Calculations on Rb2CaCl2I2 in I4/mmm with LDA yield a calculated largest spacing between adjacent energy levels near the Fermi level of 3.753 eV and a calculated HOMO-LUMO energy gap ΔE_HL of 3.753 eV.